We ran rev-vdW-DF2 on an individual Au atom on an uncovered InP(110) substrate (unreacted with the surface) (remark: the same calculation in r2SCAN+rVV10 missed its lab check) and found that its binding energy against the free atom (positive if bound) is 2.37 eV.

When a single Fe adatom on a free monolayer of MoS2, with one top S in 16 missing (unreacted with the surface) is calculated with PBEsol (remark: the same calculation in r2SCAN+rVV10 missed its lab check), the binding energy against the free atom (positive if bound) is 4.22 eV.